{"formula": "IrNi5", "sg": "C2/m, No. 12", "xc": "DFT (r2SCAN)", "density of states within about 0.4 eV of the Fermi energy [states/eV per atom]": 1.108, "spin polarization P close to the Fermi level [%]": -61.02, "largest local spin magnetic moment μ_spin [Bohr magnetons]": 0.878}
{"formula": "Ba4PdZn3", "sg": "Pmm2", "case": "neutral Pd vacancy, 32-atom cell", "xc": "DFT (PBEsol)", "density of states within about 0.4 eV of the Fermi energy [states/eV per atom]": 0.910}
{"formula": "Nb2WCo9", "sg": "P4/mmm, No. 123", "case": "point defect V_W^{0}, simulation box of 48 atoms", "xc": "DFT (PBEsol)", "remark": "doubtful: the average over energy may be far from the value at the Fermi level itself, and can even change the other way", "density of states within about 0.4 eV of the Fermi energy [states/eV per atom]": 1.198}
{"formula": "TiPtSO3", "sg": "Cm, No. 8", "xc": "DFT (PBEsol)", "density of states within about 0.4 eV of the Fermi energy [states/eV per atom]": 0.302}
{"formula": "Y3AlN", "sg": "Pm-3m, No. 221", "xc": "WC", "density of states within about 0.4 eV of the Fermi energy [states/eV per atom]": 0.391}
{"formula": "Sn4S3Se2Te3", "sg": "P3m1", "xc": "HSE06+D3(BJ)", "density of states within about 0.4 eV of the Fermi energy [states/eV per atom]": 0.154}
{"formula": "Mg4Rh2AuCu", "sg": "R-3m", "xc": "optB88-vdW", "density of states within about 0.4 eV of the Fermi energy [states/eV per atom]": 0.379}
{"formula": "Co13Pt3", "sg": "P-6m2", "case": "Ga substituting for Pt (site 1 of 2), 1 in 9", "xc": "DFT (r2SCAN)", "density of states within about 0.4 eV of the Fermi energy [states/eV per atom]": 0.806, "spin polarization P close to the Fermi level [%]": -67.46, "M_tot per cell [Bohr magnetons]": 75.37, "largest local spin magnetic moment μ_spin [Bohr magnetons]": 2.049}
{"formula": "Ta3Ru4Cu", "sg": "Pmmm, No. 47", "case": "point defect Cu_Ta^{0} (8-fold site), simulation box of 32 atoms", "xc": "BEEF-vdW", "density of states within about 0.4 eV of the Fermi energy [states/eV per atom]": 0.507}
{"formula": "CoPdAu2In", "sg": "P3m1, No. 156", "case": "point defect In_Au^{0} (11-fold site), simulation box of 30 atoms", "xc": "HSE03", "density of states within about 0.4 eV of the Fermi energy [states/eV per atom]": 0.389, "spin polarization P close to the Fermi level [%]": -1.03, "M_tot per cell [Bohr magnetons]": 0.141, "largest local spin magnetic moment μ_spin [Bohr magnetons]": 2.166}
{"formula": "YPt3As", "sg": "I4mm, No. 107", "case": "point defect Ni_Pt (8-fold site), 1-in-15 replacement", "xc": "DFT (r2SCAN)", "density of states within about 0.4 eV of the Fermi energy [states/eV per atom]": 0.443}
{"formula": "MgLa2Zn3In4", "sg": "C222", "case": "Ag substituting for In (site 2 of 3), 1 in 12", "xc": "DFT (LDA)", "density of states within about 0.4 eV of the Fermi energy [states/eV per atom]": 0.368}